Computed values

| Crystal | System | Method | Remark | Result |
|---|---|---|---|---|
| CH2OH/Ir(111) precovered with hfac at a density of 1.9 nm⁻² | 1.61 nm² cell, hfac: hexafluoroacetylacetonate | r2SCAN+rVV10//rev-vdW-DF2 | the same calculation in rev-vdW-DF2 missed its lab check on clean surfaces | formation energy (against CH4(g), H2O(g) and H2(g)) 0.63 eV |
| CH3CO adsorbed on Rh(111) precovered with 11.9 O per nm² | 1.01 nm² cell | optB88-vdW//rev-vdW-DF2 | the same calculation in rev-vdW-DF2 missed its lab check on clean surfaces | formation energy (against CH4(g), H2O(g) and H2(g)) 2.07 eV; change in adsorption energy from the clean surface (positive if weaker) 0.72 eV |
| Ru(cyclo[CH2CHCHCHCHCH])(CO)3 adsorbed on Ru(10-15) precovered with 5.9 CO per nm² | 1.69 nm² cell | RPBE//rev-vdW-DF2 | the same calculation in rev-vdW-DF2 missed its lab check on clean surfaces; an adsorbate's ring lies on the surface, and has nearly left its metal; an adsorbed state may be short-lived | formation energy (against Ru(s), CH4(g), H2O(g) and H2(g)) 12.60 eV; change in adsorption energy from the clean surface (positive if weaker) 1.19 eV |
| C_i near the SiO2/4H-SiC(0001) and (000-1) interfaces (structure model 3) | 5.4 Å into the 4H-SiC from interface 2, the C face, (000-1), of 4H-SiC against SiO2, bonded to 1 C + 2 Si at charge +2, bonded to 4 Si at charge -2, Fermi level at the VBM of 4H-SiC, against graphite | HISS | one site in one model; the defect moves or rebonds away from this site; its depth differs with its charge; not checked against measurements | formation energy (charge -2) 13.00 eV |